Calculated properties

Calculations on monoclinic CsEuPSe4 (P21/m) with r2SCAN+rVV10 yield a mean Bader basin volume (Cs) of 38.7 Å³, a mean Bader basin volume (Eu) of 20.8 Å³, a mean Bader basin volume (P) of 14.3 Å³ and a mean Bader basin volume (Se) of 35.2 Å³.